DFT results

TiCoCu2 (space group Pmmm) was studied in GGA-PBEsol, where its density of states within about 0.2 eV of the Fermi level equals 0.639 states/eV per atom, its mean Fermi velocity equals 3.095 10⁵ m/s, its spin polarisation near the Fermi level equals -21.24 % and its largest spin moment on one atom equals 0.579 μB.
Ca3Ag3As2P (space group P-6) was studied in PET-MAD-S 1.6 (machine-learned potential), where its transverse speed of sound in a polycrystal equals 2.707 km/s and its elastic Debye temperature equals 324.9 K.
Ru5Pt (space group Pmmn) was studied in optB88-vdW, where its density of states within about 0.4 eV of the Fermi level equals 0.956 states/eV per atom.
the (001) fcc zinc metal surface (9.6 Å film) was studied in PET-OMat-S (machine-learned potential), where its surface energy equals 0.8 J/m2. Measurements on Zn (P63/mmc) find a mean surface energy of 0.83 J/m² (solid-vapor, at the melting point).